Calculated properties

DFT-PBEsol predicts that HfTiN2 (P-6m2) has a formation energy from the elements of -1.79 eV atom⁻¹. DFT-PBEsol predicts that BaSrZr2O6 (Fm-3m) has a theoretical density of 5.811 g cm⁻³ and a mean nearest-neighbour (NN) spacing of 2.252 angstrom.